First-principles data

compound; space group; system; theory; result
C12H20N6O8S2Zn; C2/m; -; r²SCAN+rVV10 shifted to the HSE06 gap; Abbe value 12
Na2CdOsO6; P2_1/c; 189Os Mössbauer parameters; r2SCAN; "quadrupole coupling eQV_zz at the Os site 0.38 mm/s; osmium electric field gradient (V_zz) 0.54 ×10²¹ V/m²; asymmetry parameter of the electric field gradient at Os 0.97"